Calculated properties

According to PBEsol, VWGe2Si2 (C2/m, No. 12) has a resistivity ρ at 300 K of 16 μΩ·cm.

At the r²SCAN level, CdGePBi (I212121, No. 24) shows an enthalpy of formation of 0.1 eV atom⁻¹.

At the EAM (force field) level, Pd2Pt2Al (C2/m, No. 12) (on the lattice of Ni2Pt2Al) shows a lowest q = 0 optical phonon frequency ν_opt (minus sign if imaginary) of 112.6 cm^-1.

At the r2SCAN+SOC level, MgLaCd2 (Fm-3m, No. 225) shows a density of states within about 0.2 eV of the Fermi energy of 0.391 states/eV per atom and an average electron speed at the Fermi level of 7.441 10⁵ m/s.

According to HSE06, CuAl7 (Cmmm) has a V/N of 16 Å3/atom.

At the PBEsol level, YIrAl (P-62m) shows a density of states within about 0.2 eV of the Fermi energy of 0.722 states/eV per atom.

According to PBEsol, FeHfF6 (R-3m, No. 166) has a lowest q = 0 optical phonon frequency ν_opt (minus sign if imaginary) of 13.16 cm^-1.

At the PBEsol level, In2BP3 (I-4m2, No. 119) (+3% uniaxial strain along [001]) shows a V/N of 20 Å3/atom.